With DFT-LDA, we obtain for a neutral missing Ga atom (VGa) (site 1 of 2) in ordered Sc0.375Ga0.25Al0.375N in P3m1, no. 156 (64-atom cell) a calculated electronic gap between occupied and empty levels of 0.048 eV.

With HSE06 hybrid DFT, we obtain for the (001) surface of Ti2W2C3 in C2/m (5.1 Å film) a D(E) averaged from about 0.2 eV below to about 0.2 eV above EF of 0.374 states/eV per atom.

With rev-vdW-DF2, we obtain for ordered HfMo0.5W0.5S2Te2 in Cm, no. 8 an average distance from Mo to its 6 nearest neighbors of 2.611 Å and an average distance from W to its 6 nearest neighbors of 2.605 Å.

With B3PW91, we obtain for a neutral Lu vacancy in CaLu2O4 in Fd-3m (28-atom cell) a calculated max. energy gap near EF of 3.851 eV, a calculated electronic gap between occupied and empty levels of 0.000 eV, a total magnetic moment per cell of 3 Bohr magnetons and a maximum atom-resolved spin moment of 0.449 Bohr magnetons.

Calculations on ordered ZnS0.25Se0.25Te0.5 in I-42m, no. 121 with r2SCAN meta-GGA yield a ΔEf of -0.7 eV per atom.

With HSE06 hybrid DFT, we obtain for the (100) surface of Ca2ZnO3 in Cmc21 (11.2 Å film) a γ_surf of 0.8 J/m^2.

With HSE06 hybrid DFT, we obtain for Ni1 Rh8 (001) in I4/mmm, no. 139 (7.5 Å film) a vacuum work function of 5.2 eV.

Calculations on the (11-20) surface of AgCu in R-3m (6.9 Å film) with vdW-DF-cx yield a γ_surf of 1.6 J/m^2.

Calculations on Rh3 Sn1 (111) in Pm-3m, no. 221 (9.0 Å film) with rev-vdW-DF2 yield a D(E) averaged from about 0.2 eV below to about 0.2 eV above EF of 1.126 states/eV per atom.

Calculations on Cd6 S5 Se1 in Cm, no. 8 with PET-OMat-S (machine-learned potential) yield a volume of 27 A^3/atom.

Calculations on ordered In0.6Ga0.4P0.6Sb0.4 in Cm, no. 8 with optPBE-vdW yield a calculated electronic gap between occupied and empty levels of 0.000 eV.

Calculations on a neutral missing Au atom (VAu) (10-fold site) in Au4 In2 Sb1 in P2_1/m, no. 11 (28-atom cell, from the pure elements) with DFT (PBEsol) yield an energy of formation of 0.6 eV.